Simulation summary

formula, space group, system, method, net spin moment [μB per atom]
CdCl2-type CoCl2, R-3m, -0.8% uniaxial strain along [11-20], PBE+rVV10L, 1.00
triclinic CaCr3V4O12, P-1, -, r2SCAN meta-GGA, 0.80